DFT results

When Cr2Al3Co3O12 in R-3 is calculated with r²SCAN+U, the calculated density is 5.19 g/cc and the energy above the lowest-energy combination of other phases is 61 meV/atom.

We ran r²SCAN on FeCu2SiS4 in P-4m2 and found that its calculated density is 3.91 g/cc, its energy above the lowest-energy combination of other phases is 153 meV/atom, its cohesive energy per atom is 4.04 eV/atom and its density of states at the Fermi energy is 0.43 per eV per atom. When FeCu2SiS4 (orthorhombic, Pmn21) is measured, the density is 3.85 g/cm³ (calculated from X-ray cell).

When AuPTe in P2_1 is calculated with r²SCAN+rVV10, the calculated density is 7.84 g/cc, the energy above the lowest-energy combination of other phases is 150 meV/atom and the cohesive energy per atom is 3.24 eV/atom.

We ran r²SCAN on Zr4Al2Pb in Cmmm and found that its calculated density is 7.12 g/cc, its energy above the lowest-energy combination of other phases is 91 meV/atom, its cohesive energy per atom is 5.07 eV/atom and its density of states at the Fermi energy is 0.42 per eV per atom.

When Sn2Mg3Li2 in Ibam is calculated with r²SCAN, the calculated density is 3.44 g/cc, the energy above the lowest-energy combination of other phases is 18 meV/atom, the cohesive energy per atom is 2.44 eV/atom and the density of states at the Fermi energy is 0.053 per eV per atom.

When NaSeCN in Pnma is calculated with GGA-PBE, the calculated density is 2.43 g/cc, the energy above the lowest-energy combination of other phases is 180 meV/atom and the cohesive energy per atom is 4.45 eV/atom.

We ran r²SCAN on Pb2Rh3K in P6/mmm and found that its calculated density is 9.74 g/cc, its cohesive energy per atom is 3.80 eV/atom and its density of states at the Fermi energy is 0.66 per eV per atom.

When Bi2FeZr6 in P-62m is calculated with r²SCAN, the calculated density is 8.44 g/cc, the energy above the lowest-energy combination of other phases is -18 meV/atom, the cohesive energy per atom is 5.16 eV/atom and the density of states at the Fermi energy is 0.62 per eV per atom.

When HfW2Te4S2 in Pm is calculated with r²SCAN, the calculated density is 7.80 g/cc, the cohesive energy per atom is 4.82 eV/atom and the density of states at the Fermi energy is 0.138 per eV per atom.

We ran r²SCAN on Ge2SeS3 in Pc and found that its calculated density is 3.55 g/cc, its energy above the lowest-energy combination of other phases is 35 meV/atom and its cohesive energy per atom is 3.54 eV/atom.

When In2S3 in R-3c is calculated with GGA-PBE, the calculated density is 4.72 g/cc, the energy above the lowest-energy combination of other phases is 30 meV/atom and the cohesive energy per atom is 3.29 eV/atom. As measured, In2S3 (I41/amd) has a density of 4.63 g/cm³ and a cohesive energy of 3.45 eV per atom (heats of formation).

We ran r²SCAN on AgAsSe2 in P2_1/c and found that its calculated density is 5.93 g/cc, its energy above the lowest-energy combination of other phases is 30 meV/atom and its cohesive energy per atom is 2.82 eV/atom.